1. CsKH2S2 (Pm), -2% biaxial strain in the (100) plane: optB88-vdW volume 26.3 Å³/atom
2. tetragonal Cs4TlCl5 (I4), -2.4% uniaxial strain parallel to [100]: HSE calculated E_g^dir 5.237 eV
3. Rb2H4SeSI2 (Pmm2): r2SCAN+D3(BJ)-ATM conduction-band effective mass 0.41 mₑ
4. trigonal MgZn2S2Se (P3m1), -1% (0001) biaxial strain: GGA-PBEsol E(ε) − E(0) 1.866 meV/atom, avg. in-plane stress (+ = tension) -1.299 GPa